Simulation summary

## W-on-S substitutional defect in suspended monolayer 2H-WS<sub>2</sub> subjected to 4% equibiaxial tension
HSE06 results
remark: a charge is only barely stable
charge state with the lowest formation energy at midgap E<sub>F</sub>: 0.00 e
upper limit of the stable charge-state range: 1 e
most negative stable charge state: -1 e

## gaseous IrH2⁺, triplet, cation of: iridium dihydride
ωB97X-D3(BJ) results
Hirshfeld charge on Ir: 0.82 e
Hirshfeld charge per H atom: 0.09 e
integrated spin density on the Ir atom (Hirshfeld partitioning): 1.97
Hirshfeld spin population per H atom: 0.01

## gas-phase dissociation iPrNH2 → CH3CHNH2 + CH3, parent molecule: isopropylamine
CCSD(T)//ωB97X-D3(BJ) results
remark: not checked against measurements
D_0: 3.51 eV

## cubic Cu [No. 225], freestanding (100) thin film (t = 1.07 nm), 6 atomic layers, with 7.8 H atoms/nm² adsorbed in an ordered layer on the top face, 300 K, current along [001]
PBEsol on rescaled r²SCAN geometries results
remark: not checked against measurements
conductance per unit width in the ballistic limit: 10.2 G₀/nm
specific ballistic conductance G<sub>b</sub>/A: 0.742 ×10¹⁵ S/m²
ballistic conductance per unit area relative to bulk: 0.663
relative conductivity σ/σ<sub>bulk</sub> (constant-τ approximation, same τ for both): 0.483
ballistic conductance relative to the clean film along the same crystal direction: 0.727

## monoclinic HfO<sub>2</sub>(-111) after fluorination to a coverage of 18.3 F/nm², one impact of a neutral 15 eV Ar atom, incident along the normal, aimed at a point 0.1 Å from the highest atom, which is F, on a line that passes 0.08 Å from F 1.8 Å above the top and 0.69 Å from Hf at the top, slab at 0 K, at the moment of the greatest force on the projectile
r2SCAN results
remark: not checked against measurements; one trajectory, not a mean
potential energy change ΔE<sub>pot</sub> from the resting slab and far-off projectile: 8.09 eV

## TiN(001)/amorphous ZrO<sub>2</sub>/TiN(001) with an excess of 5.2 O atoms nm⁻², Ti atom (bonded to 2 O at 1.92 to 2.00 Å and 4 N at 2.10 to 2.29 Å; 0.6 Å outside the electrode's outer plane) in a stack
LAK ΔSCF on r²SCAN geometries results
remark: atoms' shifts narrowly missed their lab check; one small model of the interface
titanium 2p3/2 photoelectron binding energy E<sub>b</sub> below the Fermi level, calibrated to one experimental reference line: 456.24 eV
Ti 2p core-level shift (CLS) with respect to the mean line inside the electrode: 1.28 eV

## gas-phase reaction GeEt4 → GeEt3 + Et
ωB97M(2)//PBE0-D3(BJ) results
bond dissociation enthalpy at 298 K: 327.3 kJ mol⁻¹

## Ti,C-codoped wurtzite Al<sub>0.75</sub>Sc<sub>0.25</sub>N with 8.33% of the cation sites occupied by Ti and 8.33% of the anion sites by C, stress-free, one quasi-random Al32Sc12Ti4C4N44 cell, single domain
HSE06 results
remark: not checked against measurements
stress-form piezoelectric constant (e33): 2.61 C m⁻²
stress-form piezoelectric constant (e31): -0.69 C m⁻²
stress-form piezoelectric constant (e15): -0.19 C m⁻²
e31,f: -2.27 C m⁻²